DFT results

With r2SCAN on HSE06 geometries, we obtain for an interstitial Cu atom in Si (charge 0, spin 1/2, about Td symmetry, nucleus: Si with 4 Si at 2.36 Å, 7.09 Å from the atom with the most spin, mean of 12 alike) (remark: probably depends on the cell's size; the isotropic part lacks core polarization) an isotropic ²⁹Si hyperfine coupling a of -2.38 MHz and an axial ²⁹Si hyperfine coupling b (A∥ = a + 2b) of -0.24 MHz.